a free-standing (100) film of 6 cation layers cut from monoclinic (P21/c) HfO2 (with 2 HCl taken up on each face per 27 Å² cell) was studied in HSE06 on r²SCAN+rVV10 geometries (remark: not checked against measurements; sensitive to the arrangement of H; the k-mesh can miss a band edge), where its bulk-referenced electron affinity (average of the two surfaces) equals 3.73 eV.

Within one-shot HSE06 on r²SCAN+rVV10 orbitals and geometries, a free-standing (001) film of 8 cation layers cut from tetragonal (P42/nmc) ZrO2 (indexed on a 3.6 × 3.6 × 5.2 Å cell, bare) (remark: not checked against measurements; the k-mesh can miss a band edge) is found to have a bulk-referenced electron affinity (average of the two surfaces) of 3.07 eV.

Within r²SCAN+rVV10, a free-standing (111) slab of polar orthorhombic (Pca21) Hf0.5Zr0.5O2 with 3 cation layers (bare faces, alternately stacked Hf and Zr planes, polar direction parallel to c) (remark: not checked against measurements; the k-mesh can miss a band edge) is found to have an electron affinity from the bulk CBM at the positive polar surface of 2.38 eV and a bulk-based EA of the negatively polarized surface of 3.26 eV.